Calculated properties

r²SCAN gives Hf3In (I4/mmm) a mean interband ε″ (800–2500 nm) of 38.

r²SCAN gives CaMg2 (Fd-3m) an abs. cross section per particle volume (small sphere in water, 400–700 nm) of 34 μm²/μm³ and an abs. cross section per particle volume (small sphere in water, 700–1350 nm) of 2.1 μm²/μm³.

r²SCAN predicts that BaLaCuTiO6 (Pmma) (remark: With all its spins parallel, the crystal lies 88 meV per spin above this order in r2SCAN, which is far less than in the model. So its spins don't follow the model, and none of these values can be relied on) has a Néel temperature of 519 K, a magnetic transition temperature from mean-field theory (MFT) of 870 K, a ΘCW of -714 K, a bandwidth of spin-wave excitations of 637 meV and a max. magnon speed of 170 km s⁻¹.

r2SCAN+U gives TlNi(SO4)2 (C2/m) a dNN(S–O) of 1.45 Å, a dNN(Ni–O) of 1.97 Å and a dNN(Tl–O) of 2.93 Å.